Computed values

We ran DFT (PBE) on B2 RuZr and found that its density of states within about 0.2 eV of the Fermi level is 0.304 states/eV per atom, its mean Fermi velocity is 5.992 10⁵ m/s, its Drude plasma energy (mean over directions) is 4.698 eV and its resistivity times mean free path, ρλ (mean over directions) is 17.02 10⁻¹⁶ Ω m².

When HfZrN2 in P-6m2 (+3.6% uniaxial strain along [0001]) is calculated with DFT (PBE), the density of states within about 0.2 eV of the Fermi level is 0.332 states/eV per atom, the energy relative to the unstrained cell is 22.44 meV/atom and the uniaxial stress, positive in tension is 16.40 GPa.

When PtSnReS6 in #156 is calculated with rev-vdW-DF2, the density of states within about 0.2 eV of the Fermi level is 0.275 states/eV per atom, the spin polarisation near the Fermi level is 70.99 % and the largest spin moment on one atom is 0.797 μB.

We ran DFT (PBEsol) on CdSnPBi in R3m (on the lattice of CdSnPSb) (remark: doubtful) and found that its density of states within about 0.2 eV of the Fermi level is 0.056 states/eV per atom.

We ran r2SCAN meta-GGA on rock-salt lanthanum antimonide in #225 (at a pressure of 0.5 GPa) and found that its density of states within about 0.2 eV of the Fermi level is 0.078 states/eV per atom.

We ran DFT (PBEsol) on ordered Zr0.5Ti0.5N in #166 (ε_biax = +2% in the (0001) plane) and found that its density of states within about 0.2 eV of the Fermi level is 0.396 states/eV per atom, its energy relative to the unstrained cell is 11.93 meV/atom and its mean in-plane stress, positive in tension is 9.051 GPa.

When WVP2Br2 in #187 is calculated with DFT (PBEsol) (remark: doubtful), the density of states within about 0.2 eV of the Fermi level is 0.832 states/eV per atom.

When SrReO3 in #186 is calculated with vdW-DF-C09, the density of states within about 0.2 eV of the Fermi level is 0.437 states/eV per atom.

When MoReP2Cl2 in #8 (ε_biax = -1.5% in the (100) plane) is calculated with DFT (PBE), the density of states within about 0.2 eV of the Fermi level is 0.477 states/eV per atom.

We ran DFT-LDA on LaNdH6 in #166 (ε_biax = +1.5% in the (0001) plane) and found that its density of states within about 0.2 eV of the Fermi level is 0.788 states/eV per atom, its spin polarisation near the Fermi level is 96.94 %, its largest spin moment on one atom is 2.953 μB, its energy relative to the unstrained cell is 2.747 meV/atom and its mean in-plane stress, positive in tension is 3.281 GPa.

When hexagonal Ni2In in P63/mmc (at 6 GPa) is calculated with LAK, the density of states within about 0.2 eV of the Fermi level is 0.611 states/eV per atom.

When TiWGe2Si2 in #5 is calculated with DFT (PBE), the density of states within about 0.2 eV of the Fermi level is 0.410 states/eV per atom.